Simulation summary

MACE-MPA-0 (machine-learned potential) predicts that Mg2SnGeO6 [Cm] has an atomic volume of 12.2 Å3/atom.